Simulation summary

Task: estimate the transition-state theory on rev-vdW-DF2//r2SCAN+rVV10 result for the reaction Ru(tmm)(CO)3 → Ru(CO)3* + tmm* (Ru(tmm)(CO)3 = tricarbonyl(trimethylenemethane)ruthenium) at a full inhibitor layer of aniline (bound by aniline → C6H6N* + ½ H2; 5.4 per nm²), less one molecule per cell, on clean (111) surface of copper (in-plane cell area 1.48 nm², pressure of the gas 10 Pa) (remark: not checked against measurements; the product can fall back, so it assumes a further step that takes 1 s; the top may be a constrained point on the way into the layer; with estimated vibrations).
Answer: log10 of the net rate per site in s⁻¹, ignoring competing reactions (150 °C) -33.7, log10 of the net rate per site in s⁻¹, ignoring competing reactions (250 °C) -29.8 and log10 of the net rate per site in s⁻¹, ignoring competing reactions (350 °C) -27.1

Task: estimate the DFT-r2SCAN result for an O atom (bonded to 2 Ga and 1 Zn; 3.70 Å from the defect) at an O vacancy holding one H (charge +1; as H on metal; the missing O was bonded to 3 In; nearest metals In at 1.9 Å, In at 2.1 Å, In at 2.1 Å, Zn at 3.2 Å and Zn at 3.4 Å) in low-density amorphous InGaZnO4 (4.75 g/cm³) (remark: such values missed their lab check; a learned potential made the glass).
Answer: quadrupole coupling C_Q of ¹⁷O 5.04 MHz and field-gradient asymmetry η 0.41

Task: estimate the transition-state theory on optB88-vdW//r2SCAN+rVV10 result for MoO2Cl2 adsorbed on a full inhibitor layer of 1,2-ethanedithiol (bound by ethanedithiol + NH2* → C2H5S2* + NH3; 3.4 per nm²), less one molecule per cell, on amorphous Si3N4 with 4.3 NH2 and 4.3 NH per nm² (1.16 nm² cell) (remark: not checked against measurements; one patch of a glass that a learned potential made; the reference layer relaxed to a lower form; the slab has a lower form; with estimated vibrations).
Answer: Arrhenius activation energy of molecular desorption (400 °C) 0.87 eV, log10 of the rate constant of molecular desorption in s⁻¹ (250 °C) 10.4 and log10 of the rate constant of molecular desorption in s⁻¹ (400 °C) 12.3

Task: estimate the r2SCAN+rVV10 result for the reaction HfCl4 → HfCl3* + Cl* (dissociative adsorption) on monolayer h-BN (simulation cell of area 1.35 nm²) (remark: not checked against measurements).
Answer: adsorption energy before reaction (negative if bound) -0.41 eV and reaction energy (from the separated reactants to the product) 2.13 eV

Task: estimate the DFT-HSE06 result for interstitial H near the Si0.5Ge0.5/Si(001) interface, with the Si0.5Ge0.5 pseudomorphic (1.4 Å into the Si from interface 1, bonded to 2 Si at charge +1, bonded to 1 Si at charge -1) (remark: one site in one model).
Answer: net spin moment (charge state +1) 0.00 μB, length of the H atom's shortest bond, to Si (charge state +1) 1.585 Å and intrinsic atomic orbital (IAO) charge of the H atom (charge state +1) -0.14 e

Q: What does DFT-r2SCAN give for a Ga atom (with a share of the trapped electrons; neighbours O at 1.98, 2.04, 2.06 and 2.09 Å; nearest metal Zn at 2.57 Å; 1.59 Å from the defect) at an O vacancy (charge 0; the missing O was bonded to 1 In, 1 Ga and 2 Zn; nearest metals Ga at 1.6 Å, Zn at 1.7 Å, In at 2.4 Å, Zn at 2.6 Å and Zn at 3.3 Å) in amorphous In-Ga-Zn oxide (In:Ga:Zn = 1:1:4) (remark: not checked against measurements; a learned potential made the glass; with the core hole its sign may differ)?
A: The initial-state Ga 1s binding-energy shift (relative to its element's mean in the defect-free film) is 0.32 eV and the initial-state Ga 1s binding-energy shift (relative to the same atom without the defect) is 0.19 eV.

Q: What does DFT (LDA) give for Pca2₁ ZrO2 with 9.38% Pb on cation sites, compensated by vacancies on 4.69% of O sites (σ = 0, Zr29Pb3O61 SQS (one configuration), monodomain, direction 1 = longest axis, direction 3 = +P defined from the fluorite structure) (remark: not checked against measurements)?
A: The piezoelectric constant d33 is -4.5 pm/V, the piezoelectric constant d31 is 0.8 pm/V, the piezoelectric constant d32 is -8.1 pm/V, the piezoelectric constant d15 is -2.2 pm/V, the piezoelectric constant d24 is 10.1 pm/V and the piezoelectric constant d33,f of a clamped film (along c) is -6.58 pm/V.

Task: estimate the transition-state theory on rev-vdW-DF2//r2SCAN+rVV10 result for MoCl5 adsorbed on a full inhibitor layer of methanesulfonic acid (bound by MeSO3H → CH3SO3* + ½ H2; 6.1 per nm²), less one molecule per cell, on clean (110) surface of tungsten (supercell area of 1.48 nm²) (remark: not checked against measurements; with estimated vibrations).
Answer: Arrhenius activation energy of molecular desorption (400 °C) 1.79 eV, log10 of the rate constant of molecular desorption in s⁻¹ (250 °C) 1.4, log10 of the rate constant of molecular desorption in s⁻¹ (400 °C) 5.2 and log10 of the rate constant of molecular desorption in s⁻¹ (550 °C) 7.7

Task: estimate the transition-state theory on HSE06-D3(BJ)//r2SCAN+rVV10 result for the reaction C4H9S* + H2O → BuSH + OH* at a full inhibitor layer of butanethiol (bound by BuSH + OH* → C4H9S* + H2O; 3.0 per nm²) on hydroxylated ZrO2(-111) in the monoclinic phase, with 4.5 bridging OH/nm² (in-plane cell area 1.33 nm², pressure of the gas 10 Pa) (remark: r2SCAN+rVV10 missed its lab check on layers' densities and losses; the loss may only thin the layer).
Answer: log10 of the net rate per site in s⁻¹, ignoring competing reactions (150 °C) -3.6, log10 of the net rate per site in s⁻¹, ignoring competing reactions (250 °C) -1.7, log10 of the net rate per site in s⁻¹, ignoring competing reactions (350 °C) -0.5 and log10 of the net rate per site in s⁻¹, ignoring competing reactions (450 °C) 0.4

Task: estimate the HSE06//r2SCAN+rVV10 result for Si(110), with one H on each top Si atom, after replacing 2.4 H per nm² by Br (1.25 nm² cell) (remark: r2SCAN+rVV10 missed its lab check on level shifts).
Answer: shift of the vacuum level from the unmodified surface (against the potential deep in the slab) 0.49 eV

Q: What does RPBE//r2SCAN+rVV10 give for the reaction Cl* + H* → HCl(g) (recombinative desorption) at the two atoms of one dimer (Ge-Cl and Ge-H) on Si(001)-(2×1):H surface, apart from the reacting sites (surface supercell of 2.36 nm²) (remark: not checked against measurements)?
A: The reaction energy (to the separated products) is 1.57 eV, the reaction energy (to the adsorbed products, before desorption) is 1.59 eV and the desorption energy of the gaseous product is -0.02 eV.

Q: What does rev-vdW-DF2 give for dicobalt hexacarbonyl tert-butylacetylene adsorbed on bare cubic TaN(100), distorted (molecular adsorption, coverage 0.65 nm⁻²) (remark: the same calculation in r2SCAN+rVV10 missed its lab check; partly dissociated, with a bond stretched by over 18%; the thin slab distorts; the surface is metastable, as it has a lower form)?
A: The adsorption energy (negative if bound) is -4.46 eV.

Task: estimate the PBEsol on r2SCAN geometries result for an extra Sn atom in amorphous SiO2 (charge +1, mean over cells) (remark: the same calculation in r2SCAN missed its lab check; a learned potential made the glass).
Answer: barrier to migrate 10 Å from its lowest site 0.70 eV

Task: estimate the DFT-r2SCAN result for oxygen vacancy with 2 incorporated hydrogen atoms near the interface of amorphous Al2O3 on amorphous InGaZnO4 (2.5 Å into the a-InGaZnO4 from interface 2) (remark: one site in one model; includes a wider rearrangement of the stack; not checked against measurements).
Answer: binding energy (positive if bound) relative to 2 free H atoms (Fermi level at the CBM of amorphous InGaZnO4) 6.00 eV

Task: estimate the PBE0-D3(BJ) on r2SCAN+rVV10 geometries result for the reaction Si-C + HF → Si-F + H-C of one molecule with one Si-C bond in hydrogenated amorphous silicon carbonitride (SiCN:H) with 21% H (modelled as Si46N32C26H28) (at the bond with the lowest transition state found) (remark: barely checked against measurements; the glass is a bond-switching model; this glass's gap and easiest reactions may be those of defects; probably about 0.2 eV too low, to judge by coupled cluster on molecules).
Answer: activation barrier (from the molecule's lowest state beside the bond) 0.33 eV

Q: What does r2SCAN+rVV10//rev-vdW-DF2 give for CCCC_ads on rhodium (211) (remark: the same calculation in rev-vdW-DF2 missed its lab check; the slab's lower magnetic state isn't used)?
A: The formation energy (against CH4(g) and H2(g)) is 6.03 eV.